Within GGA-PBEsol, the band of the Hf-N stretch of N bonded to two C and Hf (mixed with the N-C stretch of CH3 bonded to N; the lower in wavenumber of 2 such; one mode per cell) at the reacting site before the step O-H* + (O)2Hf(NEtMe)2* → (O)3Hf(NEtMe)* + HNEtMe (earlier: Hf(NEtMe)4 binds at O-H and loses NEtMe as HNEtMe, then the grafted group loses NEtMe as HNEtMe to another O-H) on amorphous SiO2 with 4.1 OH per nm² (1.5 nm² cell) (remark: not checked against measurements; one small patch, and a learned potential made the glass) is found to have an infrared intensity (per cell, field normal to the surface) of 9.5 km/mol. Within transition-state theory on ωB97M-V//r²SCAN+rVV10, the reaction SiH4(g) + Cl* → SiH3* + HCl(g) (exchange with a surface group; the two bonds swap partners) at a surface Ge atom on Cl/Ge(110) (A = 1.36 nm² per surface cell) (remark: not checked against measurements; includes the strain of a crowded layer) is found to have a log10 of the rate of crossing the barrier in s⁻¹ (from the gas at 1 Torr, per free site, 300 °C) of -20.5, a log10 of the rate of crossing the barrier in s⁻¹ (from the gas at 1 Torr, per free site, 400 °C) of -17.0, a log10 of the rate of crossing the barrier in s⁻¹ (from the gas at 1 Torr, per free site, 500 °C) of -14.4, a log10 of the rate constant of crossing the barrier in s⁻¹ (from the adsorbed state, 300 °C) of -13.9 and a log10 of the rate constant of crossing the barrier in s⁻¹ (from the adsorbed state, 400 °C) of -10.3. Within PBEsol on HSE06 geometries, a defect pair of a N-on-C substitution and a C-on-Si antisite defect (N_C–C_Si) in 4H-SiC (4H polytype, charge 0, spin 1/2, on the hexagonal site of C and the quasi-cubic site of Si, about Cs symmetry, nucleus: C with 3 C at 1.57 Å, part of the defect and with the most spin) is found to have an isotropic ¹³C hyperfine coupling a of 65.3 MHz, an axial ¹³C hyperfine coupling b (A∥ = a + 2b) of 50.5 MHz and a net spin on the atom (in its Voronoi cell) of 0.472 electrons. HCOOH* → HCOO* + H* on Ru(10-15) with 1.2 nm⁻² of preadsorbed 1,3-cyclohexadiene (1.69 nm² cell, chd: 1,3-cyclohexadiene) was studied in rev-vdW-DF2 (remark: this method missed its lab check on clean surfaces' barriers; any barrier to entering the layer is left out), where its energy of the transition state relative to the gas-phase reactant equals -0.80 eV. An O vacancy (charge +2; 1.3 Å into the amorphous SiO2 from the interface; nearest its centre are O at 2.6 Å, O at 2.7 Å and Si at 2.9 Å) in a stack of amorphous SiO2 on β-Ga2O3(-201) was studied in PBEsol on HSE06 geometries (remark: atoms' shifts narrowly missed their lab check; one small model of the interface; includes a wider rearrangement of the stack; atoms move off their sites), where its initial-state Ga 2p binding-energy shift caused by the defect (one atom 3.9 Å from the defect's centre) equals 0.49 eV, its initial-state O 1s binding-energy shift caused by the defect (one atom 4.0 Å from the defect's centre) equals 0.62 eV, its initial-state Ga 2p binding-energy shift caused by the defect (one atom 4.0 Å from the defect's centre) equals 0.73 eV and its initial-state Si 2p binding-energy shift caused by the defect (one atom 4.1 Å from the defect's centre) equals 0.41 eV. A surface Hf atom (bonded to 6 O and N, and to F of the adsorbate; 1.5 Å below the adsorbate-free surface's top heavy atom) beside intact adsorbed BF3 on aminated m-HfO2(001) surface with bridging NH2 and bridging OH coverages of 3.8 and 3.8 nm⁻², respectively (adsorbed at an areal density of 0.95/nm²) was studied in PBEsol ΔSCF on r²SCAN+rVV10 geometries (remark: its lab check passed, but had no case like this; the surface is metastable, as it has a lower form; less sure for a transition metal in a compound), where its core-level Hf 4f7/2 binding-energy shift (relative to the substrate's own line) equals 0.36 eV. Within DD-PBE0 on HSE06 geometries, a defect pair of a Ta-on-Zr substitution and a Cl-on-O substitution (Ta_Zr–Cl_O) in m-ZrO2 (charge +1, spin 1/2, on the O site with 3 Zr at a mean 2.09 Å, about C1 symmetry, nucleus: Ta with 6 O at 2.03 to 2.20 Å and 1 Cl at 2.37 Å, part of the defect and with the most spin) (remark: transition-metal guests' couplings missed their lab check; the orbital term is left out, and may be large; the isotropic part lacks core polarization) is found to have an axial ¹⁸¹Ta hyperfine coupling b (A∥ = a + 2b) of 50.3 MHz. Within r²SCAN+rVV10, the band of the Ge-Si stretch of SiH3 bonded to Ge (one mode per cell) at the reacting site after the step SiH4(g) → SiH3* + H* (at neighbouring atoms of two dimers in one row (bare Ge and bare Ge)) on clean 2×1-reconstructed Si(001) surface (in-plane cell area of 2.4 nm²) (remark: not checked against measurements; the product may have lower forms) is found to have an infrared intensity (per cell, field normal to the surface) of 0.0 km/mol. Within PBEsol on r²SCAN geometries, vacancy-mediated migration of Cd in cubic NbC in Fm-3m, #225 (substitutional on the C site, paired with V_C) (remark: not checked against measurements; the ideal crystal is unstable in this method) is found to have a solute-vacancy binding energy (positive if they attract) of 0.00 eV. InAlP2 (P-4m2) with Te on 3.12% of the P sites (6.8×10²⁰ cm⁻³) (ordered alloy, periodic array of neutral dopants, at the undoped r2SCAN lattice, no spin-orbit coupling) was studied in TASK on r²SCAN geometries (remark: the same calculation in HSE06 missed its lab check; the band edge that is followed isn't the host's outermost in this method), where its calculated change in the band gap on doping (between the host-like band edges) equals -0.056 eV. Within dielectric-dependent r²SCAN hybrid on r²SCAN geometries, Ge_In substitutional defect at a 90° Shockley partial with In core in cubic InP in F-43m, #216 (Burgers vector 1/6⟨112⟩, line along ⟨110⟩, glide plane (111), core structure: glide set, with the double-period reconstruction, one defect per 16.7 Å of line) (remark: the same calculation in r2SCAN missed its lab check in Si; includes the potential of a charged line, which depends on the cell) is found to have a binding energy to the dislocation (positive if they attract, charge +1) of 0.95 eV. HCOO on Ir(111) with 7.8 preadsorbed CO per nm² (in-plane cell area 1.03 nm²) was studied in optB88-vdW//rev-vdW-DF2 (remark: the same calculation in rev-vdW-DF2 missed its lab check on clean surfaces), where its formation energy (against H2O(g), CH4(g) and H2(g)) equals 1.18 eV and its change in adsorption energy from the clean surface (positive if weaker) equals 0.19 eV. Within rev-vdW-DF2, MoO2Br2 on Mo(321) with 7.2 preadsorbed CH3 per nm² (in-plane cell area 1.11 nm²) (remark: the layer rearranges into a higher form than its reference, and a lower one may exist; the search may have missed a lower arrangement of the layer) is found to have a shortest bond from adsorbate Mo to surface Mo of 2.52 Å, a shortest bond from adsorbate Br to surface Mo of 2.69 Å, a shortest bond from adsorbate O to surface Mo of 2.02 Å, a longest Mo-Br bond length within the adsorbate of 2.71 Å and a longest Mo-O bond length within the adsorbate of 2.04 Å. Within LDA on r²SCAN+rVV10 geometries, an isolated slab with 6 metal-atom layers built from bulk ferroelectric Pca21 Hf0.5Zr0.5O2 in the (111) orientation (polar axis c, Hf and Zr in alternate planes, with 1 × (OH⁻ added on the positive face and H⁺ added on the negative face), doped with 2 Gd for Hf and 1 O vacancy per 45 Å² cell, dopants in the middle layers) (remark: not checked against measurements; the doped film is only metastable) is found to have a solution energy (taking up bixbyite Gd2O3 and giving off monoclinic HfO2) of 0.092 eV per Gd. Within r²SCAN+rVV10, the reaction PH3(g) → PH2* + H* (dissociative adsorption; PH2 goes to the Ga atom and H to the As atom) at two bonded surface atoms (bare Ga and bare As) on clean GaAs(110), strained by −1.5% in its plane (1.31 nm² cell) (remark: this method missed its lab check on barriers) is found to have an activation barrier (from the adsorbed state) of 1.43 eV, a transition-state energy (relative to the separated reactants) of 0.61 eV and a reverse barrier of 1.13 eV. Within optB88-vdW//rev-vdW-DF2, the elementary step Co(CH2CHCH2)(CO)3* → Co(CH2CHCH)(CO)3* + H* on CoSi2(111) (Si termination) with N(CH3)2 pre-adsorbed at 2.7 per nm² (in-plane cell area 1.49 nm²) (remark: the same calculation in rev-vdW-DF2 missed its lab check on clean surfaces' barriers) is found to have an activation barrier from the adsorbed reactant of 0.45 eV. a single Ir atom adsorbed on the Ni(111) surface at a biaxial tensile strain of 1.5% was studied in RPBE, where its distance to the nearest Ni atom (at its lowest site) equals 2.34 Å, its height above the clean surface's outermost atom (at its lowest site) equals 1.76 Å, its Bader charge (at its lowest site) equals -0.33 e, its magnitude of its Hirshfeld spin moment (at its lowest site) equals 1.59 μB and its energy in the hcp hollow less that in the fcc hollow equals -0.020 eV. a Si dangling bond (backed by two Si and one O) with Sb in place of the Si near the interface of HfO2 on Si(001) (0.6 Å into the Si from interface 2, the lower (001) face of Si against HfO2) was studied in TASK (remark: one site in one model; the same calculation in HSE06 missed its lab check), where its transition level above valence band of Si (0/-2) equals 0.92 eV. Within GGA-PBEsol, the band of the symmetric La-F stretch of F bonded to two La (mixed with the antisymmetric La-F stretch of F bonded to four La; antisymmetric La-F stretch of F bonded to three La; one mode per cell) on fluorinated hexagonal La2O3(0001), with 15.0 F per nm² (1.2 nm² cell) (remark: one of several forms of this termination) is found to have a mean length of the stretching bonds of 2.310 Å. an antiparallel bilayer of GaSe-type AlSe on SnS2 in AbC CbbC stacking (sites lettered from the bottom, anions in capitals, strained to a common lattice) was studied in rev-vdW-DF2 (remark: not checked against measurements; sensitive to the choice of valence shells), where its energy relative to AbC AccA stacking equals 74.63 meV per unit cell and its interlayer spacing between the facing atomic planes equals 3.748 Å. the reactant complex of the gas-phase protolysis Ir(acac)(CO)2 + (CH3)2NNH2 → Ir(CH3N(CH3)NH)(CO)2 + Hacac (singlet; Hacac: acetylacetone (enol), acac: acetylacetonate) was studied in PBE0-D3(BJ)//ωB97X-D3(BJ) (remark: not checked against measurements), where its enthalpy at 298 K relative to the separated reactants equals -25.1 kJ/mol. Within r²SCAN, an O atom (bonded to 2 In and 3 Zn; to 2 In and 2 Zn without the defect; 2.53 Å from the defect) at interstitial H (charge -1; as H on metal; nearest metals Zn at 1.6 Å, Zn at 1.9 Å, In at 2.2 Å, Zn at 3.0 Å and In at 3.4 Å) in In-Zn-O in the amorphous phase (In:Zn at. ratio 1:2) (remark: not checked against measurements; a learned potential made the glass; usually not the lowest form at this charge; without the cell's charged background, about 0.2 eV higher per unit of positive charge; with the core hole its sign may differ) is found to have an initial-state O 1s binding-energy shift (relative to its element's mean in the defect-free film) of 0.02 eV and an initial-state O 1s binding-energy shift (relative to the same atom without the defect) of -0.03 eV. Within LAK on r²SCAN geometries, an O atom (bonded to 1 In, 1 Ga and 1 Zn; to 1 In, 1 Ga and 2 Zn without the defect; 2.70 Å from the defect) at an O vacancy (charge 0; the missing O was bonded to 1 In, 1 Ga and 1 Zn; nearest metals Ga at 1.7 Å, Zn at 1.8 Å, Zn at 2.6 Å, In at 2.9 Å and Ga at 3.7 Å) in amorphous In-Ga-Zn-O (In:Ga:Zn = 2:1:2) (remark: such values missed their lab check; a learned potential made the glass; the sign means little, as η is near 1) is found to have a quadrupole coupling C_Q of ¹⁷O of -4.43 MHz. Within HSE, a defect pair of a Li-on-Ga substitution and an As-on-N substitution (Li_Ga–As_N) in GaN (charge +1, spin 1/2, about C1 symmetry, nucleus: Li with 3 N at 1.89 to 2.06 Å, 1 As at 2.32 Å and 3 Ga at 2.41 to 2.58 Å, part of the defect, 2.32 Å from the atom with the most spin) (remark: a lower, rearranged state exists) is found to have a principal ⁷Li hyperfine value (smallest in size) of 3.26 MHz, a principal ⁷Li hyperfine value (middle in size) of 5.24 MHz and a principal ⁷Li hyperfine value (largest in size) of 6.34 MHz.